First-principles data

formula & case & theory & remark & O 1s XPS binding energy referred to the vacuum level of the surface before adsorption and calibrated to a single measured peak [eV] & O 1s relative binding energy (substrate line set to zero) [eV] \\
\hline
silanol-terminated SiO2 (α-cristobalite, (101) face) with 4.9 single ≡Si–OH sites per nm² & O atom (in C7H12NOZr; bonded to H and Zr; accepting an H bond from O, donating an H bond to O) of the adsorbed product of the step O-Zr(C5H5)(NMe2)2* + H2O → O-Zr(C5H5)(NMe2)(OH)* + HNMe2 (earlier: ZrCp(NMe2)3 binds at O-H and loses NMe2 as HNMe2), areal coverage of 0.61 per square nanometer & HSE06 ΔSCF on r2SCAN+rVV10 geometries & its lab check passed, but had no case like this; the product may have lower forms & 537.08 & -0.87 \\